First-principles data

[PET-OMat-S (machine-learned potential)] Li₄MnNiGe₂S₈ (Amm2, orthorhombic): enthalpy of formation = -0.8 eV/atom